Calculated properties

Q: What does r²SCAN with half a core hole give for an O atom (neighbours Ga at 1.95 Å (which has 4 O), In at 2.15 Å (5 O), In at 2.20 Å (5 O), In at 2.31 Å (5 O)) in am-InGaZnO4 (pristine, quenched model 1, 1 eV broadening, energies calibrated against the measured ZnO peak) (remark: not checked against measurements; a learned potential made the glass)?
A: The σ_peak (O K-edge absorption, 1st of 5 peaks) is 1.07 Mb, the cross section at the 2nd of 5 maxima in the O K-edge NEXAFS is 1.12 Mb, the O K-edge XANES peak cross-section (peak 3 of 5) is 0.98 Mb, the maximum cross-section of the 4th of 5 peaks in the O K-edge absorption spectrum is 0.74 Mb and the maximum cross-section of the 5th of 5 peaks in the O K-edge absorption spectrum is 0.46 Mb.